Computed values

crystal  space group  case  functional  remark  result
silicon carbide  F-43m, #216  tantalum replacing silicon at the carbon core of the Lomer edge dislocation, Burgers vector 1/2⟨110⟩, line along ⟨110⟩, glide plane (001), core structure: 5/7 ring, one defect per 12.3 Å of line  r2SCAN  the crystal between the cell's cores is strongly sheared  shortest bond length of Ta at the dislocation core in the +1 charge state 2.04 angstrom; Löwdin Q(Ta), core site, charge state +1 1.33 e; distance of the lowest-energy site from the dislocation core centre, charge state +1 3.0 angstrom; excess Voronoi volume, in the undecorated dislocation core, of the lowest-energy site for defect charge +1 19.8 %
HfSiO4  I41/amd  Si on Hf's site next to a vacancy of O, charge +1, spin 1/2, about Cs symmetry, nucleus: Hf with 8 O at 2.10 to 2.28 Å, 3.65 Å from the atom with the most spin  r²SCAN on HSE06 geometries  this charge is never the stable one  net spin within the atom's Voronoi cell 0.012 electrons
anatase (titanium dioxide)  -  vanadium-on-Ti substitution, total spin moment of 0 μB in the +1 charge state and 1 μB in the 0 charge state  r2SCAN  the host also self-traps holes; such values missed their lab check  PL band width W(0 K) for hole capture by the 0 state 0.49 eV
the reaction Ru(PhEt)(chd)* → Ru(chd)* + PhEt* on Ru(10-15) precovered with 5.9 CO per nm²  -  1.69 nm² cell, PhEt: ethylbenzene, chd: 1,3-cyclohexadiene  rev-vdW-DF2  -  stretched Ru-C bond length in the TS geometry (bond breaking) 3.09 angstrom; modulus of the imaginary harmonic frequency of the transition structure on a rigid slab 36 1/cm; net Bader charge on the adsorbate in the activated complex -0.11 e; zero-point energy correction to the forward activation energy 0.01 eV
2H-MoTe2 (P63/mmc) substitutionally doped with niobium to 2.6×10²⁰ cm⁻³ (2% of the molybdenum sites)  -  bulk layered structure, periodically repeated neutral impurities, r2SCAN+rVV10 lattice of the pure host, spin-orbit coupling not included  r²SCAN on r²SCAN+rVV10 geometries  the same calculation in HSE06 missed its lab check  optical effective mass along c of the undoped host in the rigid-band approximation at the same hole concentration 1.85 mₑ; optical effective mass perpendicular to the c axis of the undoped host in the rigid-band approximation at the same hole concentration 1.14 mₑ
bare Ir(111)  -  Cl atom (bonded to W) of intact adsorbed WCl5, coverage 0.98 per nm²  r²SCAN on r²SCAN+rVV10 geometries  -  ground-state q_Bader(Cl) -0.51 e
reaction Si3H8* → SiH3SiH2* + SiH3* on Si-terminated IrSi(011) (axes b < a < c) precovered with 5.1 F per nm²  -  1.57 nm² of surface per periodic cell  rev-vdW-DF2  not checked against measurements; an adsorbed state may be short-lived; it may split as it lands; a bond is so stretched that an adsorbate may be little more than its pieces  reaction energy relative to isolated adsorbed species, without coadsorbate interactions -2.76 eV
the aqueous cleavage of the B-O bond of BF2-OSi(OH)3 (a cluster model of borosilicate glass) by OH⁻ with N(CH3)4⁺  -  3 further explicit waters, etchant at 1 mol/L, its parts already together, associative path  PBE0-D3(BJ)/SMD//B3LYP-D4  this method missed its lab check; no saddle was found, so a constrained structure stands in for it; in ωB97M-V/SMD it lies below a neighboring minimum, so is no barrier from that side  Gibbs activation energy ΔG‡ of TS1 measured from the separate reactants (2 H transfers with formation of the B-O bond, 25 °C) -27.8 kJ mol⁻¹